Formula & Space group & System & Functional & Result \\
\hline
CoAg$_2$Cu & #99 & - & PBEsol & average volume per atom 13.8 Å³ per atom \\
zircon-type ZrSiO$_4$ & - & (110) slab, 9.4 Å thick layer & r2SCAN & surface formation energy 1.42 J m-2 \\